Calculated properties

When C2 Si1 Ta3 (P6₃/mmc) is calculated with r2SCAN, the E_form is -0.58 eV atom⁻¹. We ran r2SCAN+U on CaMn₂O₄ marokite(100) surface and found that its cation-site NH₃ adsorption energy is -0.83 eV. When Ba1 F6 Ti1 (R3̄m) is calculated with HSE06, the E_form is -3.85 eV atom⁻¹. When sodium at an interstitial site (Naᵢ) in Cu2 Hg1 S2 Se2 Sn1 (C2) is calculated with a hydrogen-like model (on r2SCAN's band mass) (remark: a hydrogen-like estimate), the donor level below the CBM is 0.00 eV and the min(E_T − E_V, E_C − E_T) for the deepest defect level is 0.00 eV. We ran r2SCAN on N1 Nb1 Ta2 (P4/nmm) and found that its shear modulus G is 95 GPa and its tensile modulus is 253 GPa. Experimentally, CdGeP2 (chalcopyrite, I-42d) has an electron affinity of 3.98 eV. When CdGeP₂ chalcopyrite(110) surface is calculated with r2SCAN+rVV10, the EA (semi-local DFT) is 4.20 eV and the semilocal ionization energy is 5.36 eV. We ran r2SCAN on Fe3 Rh1 (P4/mmm) and found that its volume is 12.6 Å³ per atom. When Ge3 Sn1 Te4 (R3m) is calculated with r2SCAN+rVV10, the E_form is -0.09 eV atom⁻¹. We ran r2SCAN+rVV10 on Cr1 O3 Y1 (Pnma) and found that its volume is 10.8 Å³ per atom. When nitrogen at an interstitial site (Nᵢ) in C4 Hf5 Zr1 (C2/m) is calculated with r2SCAN, the binding energy for single-N insertion is 4.78 eV, the volume occupied by a single inserted N atom is -1.5 Å³ and the Δμ_tot of the cell upon incorporation of a single N atom is 0.00 Bohr magnetons. We ran r2SCAN on Ni4 Sn2 Sr1(100) surface (I4/mcm) (remark: on (100), C next to Ni and Sr, H to Ni) and found that its dissociation barrier of adsorbed CH₄ (r2SCAN) is 0.97 eV, its CH₄ dissociation barrier starting from the gas-phase molecule at the r2SCAN level is 0.77 eV, its adsorption energy ΔE_ads of CH₄ dissociated into neighboring fragments, calculated with r2SCAN is 0.31 eV and its TS energy for CH₄ bond scission calculated with the r2SCAN meta-GGA is 0.77 eV. We ran r2SCAN on a neutral vacancy on the cadmium sublattice (V_Cd) in Cd2 O3 Rb2 (P2₁/c) (cadmium chemical potential at its upper limit) and found that its E_form is 4.26 eV.